Simulation summary

With r²SCAN+rVV10, we obtain for Rb2TcBr4F2 (space group C2/m) a mean atomic volume of 28 Å^3/atom.